First-principles data

compound, space group, case, theory, result
B₃As₂N, Cmc2₁, -, GLLB-SC, reciprocal of the direction-averaged inverse hole effective mass 0.441 m_e
Hg2Zn3S2Te3, R3m, +1% biaxial strain in the (10-10) plane, DFT-HSE06, strain energy 1.594 meV per atom; half-trace of the in-plane stress tensor (compression negative) 0.891 GPa